First-principles data

At the r2SCAN level, a (100)-oriented ordered Mg0.2Cd0.4Hg0.4S surface (No. 44) (8.2 Å thick) shows an electron affinity of 4.48 eV.
At the SCAN+rVV10 level, a (100)-oriented CsTaSBr4 surface (No. 5) (5.6 Å thick) shows an electron affinity of 4.47 eV.